Computed values

Calculations on S in place of one Rh atom 1.2 Å below the Rh(110) surface (S relaxes off the site) with rev-vdW-DF2 yield a vertical position of S above the clean surface's outermost atoms of 0.71 Å, an off-site displacement of S of 1.92 Å, a shortest d(S–Rh) of 2.34 Å, a partial charge on S from Bader analysis of -0.34 e and a maximum host-atom displacement of 0.13 Å.
Calculations on interstitial S in the Al(111) subsurface (S areal density 2.0 nm⁻², energetically preferred site between 2.15 and 4.3 Å deep) with rev-vdW-DF2 (remark: a host atom moved far off its site) yield a vertical position of S above the clean surface's outermost atoms of -2.57 Å, a shortest d(S–Al) of 2.34 Å and a partial charge on S from Bader analysis of -1.74 e.
With rev-vdW-DF2, we obtain for substitutional S on the Ni site 0.7 Å below the Ni-terminated δ-Ni2Si(100) surface (b < a < c setting, S relaxes off-site) (remark: run without spin, though it may be magnetic; metastable, as the impurity lies lower away from the site) a vertical position of S above the clean surface's outermost atoms of 0.43 Å, an off-site displacement of S of 2.07 Å, a shortest d(S–Si) of 2.18 Å, a shortest d(S–Ni) of 2.26 Å, a partial charge on S from Bader analysis of -0.83 e and a maximum host-atom displacement of 0.36 Å.
Calculations on Ni/Si-terminated NiSi(111) with S at the transition state for inward diffusion (axes b < a < c, 1.3 S atoms/nm², between its most stable site up to 2.15 Å deep and that 2.15 to 4.3 Å deep) with rev-vdW-DF2 (remark: the saddle leads to a state with a displaced host atom) yield a vertical position of S above the clean surface's outermost atoms of -3.05 Å, a shortest d(S–Ni) of 2.09 Å, a shortest d(S–Si) of 2.18 Å and a partial charge on S from Bader analysis of -1.17 e.
With rev-vdW-DF2, we obtain for sulfur incorporated at one Al lattice site 1.1 Å beneath the Al3Ti(110) surface (Al-terminated) a vertical position of S above the clean surface's outermost atoms of -0.98 Å, an off-site displacement of S of 0.12 Å, a shortest d(S–Ti) of 2.53 Å, a shortest d(S–Al) of 2.82 Å, a partial charge on S from Bader analysis of -1.33 e and a maximum host-atom displacement of 0.21 Å.
Calculations on Mo(110) with one Mo atom 4.4 Å below the surface replaced by S with rev-vdW-DF2 yield a vertical position of S above the clean surface's outermost atoms of -4.68 Å, an off-site displacement of S of 0.31 Å, a shortest d(S–Mo) of 2.47 Å, a partial charge on S from Bader analysis of -0.92 e and a maximum host-atom displacement of 0.08 Å.
With rev-vdW-DF2, we obtain for substitutional S at a lattice site 2.2 Å below the stepped Ir(211) surface (remark: metastable, as the impurity lies over 1 eV lower away from the site) a vertical position of S above the clean surface's outermost atoms of -1.87 Å, an off-site displacement of S of 0.68 Å, a shortest d(S–Ir) of 2.25 Å, a partial charge on S from Bader analysis of -0.02 e and a maximum host-atom displacement of 0.20 Å.
Calculations on a single S-for-Pt substitution 1.0 Å under the terminating Si plane of PtSi(011) (b < a < c setting, S relaxes off-site) with rev-vdW-DF2 yield a vertical position of S above the clean surface's outermost atoms of 1.17 Å, an off-site displacement of S of 2.21 Å, a shortest d(S–Si) of 2.17 Å, a partial charge on S from Bader analysis of -1.14 e and a maximum host-atom displacement of 0.82 Å.